DFT results

As measured, NaCrSe2 (R-3m) has a = 3.71, c = 20.29 Å (F5_1 type). Within GGA-PBE, NaCrSe<sub>2</sub> (R-3m) is found to have a density of 4.584 g/cm³, a mean distance to the nearest neighbour of 2.676 Å, a lattice constant a of 3.778 Å, a lattice constant c of 20.48 Å and a mean distance from the Cr site to its 6 nearest neighbours of 2.570 Å.

Mg<sub>2</sub>CdZnO<sub>4</sub> (P3m1) (P3m1 chemical order, 30% hetero-pairs) was studied in GGA-PBE, where its density equals 4.508 g/cm³, its mean distance to the nearest neighbour equals 2.014 Å, its lattice constant a equals 3.365 Å and its lattice constant c equals 21.82 Å.

Within GGA-PBEsol, SnSiC2 (P-4m2) is found to have a density of 5.504 g/cm³, a mean distance to the nearest neighbour of 1.982 Å, a lattice constant a of 3.304 Å, a lattice constant c of 4.719 Å and a mean distance from the Sn site to its 4 nearest neighbours of 2.144 Å.

Within GGA-PBE, TaSi<sub>3</sub>C<sub>2</sub>Ge<sub>2</sub> (P3m1) is found to have a density of 5.958 g/cm³, a mean distance to the nearest neighbour of 2.146 Å, a lattice constant a of 3.023 Å, a lattice constant c of 15.31 Å and a mean distance from the Ta site to its first shell of neighbours of 2.108 Å.

Li<sub>2</sub>VBiO<sub>6</sub> (R3) was studied in GGA-PBEsol, where its density equals 5.576 g/cm³, its mean distance to the nearest neighbour equals 1.923 Å, its lattice constant a equals 5.210 Å, its lattice constant c equals 14.06 Å and its mean distance from the V site to its 6 nearest neighbours equals 1.908 Å.

Within LDA, CoP<sub>6</sub>Te<sub>2</sub> (P-62m) is found to have a density of 4.888 g/cm³, a mean distance to the nearest neighbour of 2.459 Å, a lattice constant a of 8.007 Å, a lattice constant c of 3.059 Å and a mean distance from the P site to its first shell of neighbours of 2.304 Å.

Within r²SCAN, ZnCdGa<sub>4</sub>Se<sub>8</sub> (C2) is found to have a density of 5.137 g/cm³, a mean distance to the nearest neighbour of 2.438 Å, a lattice constant a of 8.023 Å, a lattice constant b of 10.91 Å, a lattice constant c of 8.039 Å and a β of the conventional cell of 90.04 °.

Sn4SSe7 (Pm) was studied in PBE+D3(BJ), where its density equals 5.540 g/cm³, its mean distance to the nearest neighbour equals 2.583 Å, its lattice constant a equals 6.734 Å, its lattice constant b equals 4.214 Å, its lattice constant c equals 11.19 Å and its β of the conventional cell equals 90.39 °.

Hf<sub>3</sub>Si<sub>3</sub>N<sub>8</sub> (C2) was studied in GGA-PBEsol, where its density equals 7.489 g/cm³, its mean distance to the nearest neighbour equals 1.800 Å, its lattice constant a equals 9.255 Å, its lattice constant b equals 7.349 Å, its lattice constant c equals 6.590 Å and its β of the conventional cell equals 133.6 °.

Within GGA-PBEsol, Mg<sub>6</sub>AuAg (I4/mmm) is found to have a density of 4.891 g/cm³ and a mean distance to the nearest neighbour of 2.993 Å.

Ag<sub>2</sub>SeP (R-3m) was studied in GGA-PBEsol, where its density equals 7.399 g/cm³, its mean distance to the nearest neighbour equals 2.602 Å, its lattice constant a equals 3.785 Å, its lattice constant c equals 17.67 Å and its mean distance from the P site to its 6 nearest neighbours equals 2.567 Å.

In the lab, CaO2 (I4/mmm) shows a density of 3.23 g/cm³ and a = 3.54, c = 5.91 Å (C11). CaO<sub>2</sub> (I4/mmm) was studied in r²SCAN, where its density equals 3.308 g/cm³, its mean distance to the nearest neighbour equals 1.817 Å, its lattice constant a equals 3.282 Å, its lattice constant c equals 6.717 Å and its mean distance from the Ca site to its 10 nearest neighbours equals 2.473 Å.